Hf₃InP [Cmcm] (uniaxial strain ε = +0.8% along [010]) was studied in r2SCAN meta-GGA, where its mean density of states in a window of roughly ±0.2 eV centred on EF equals 0.625 states/eV per atom.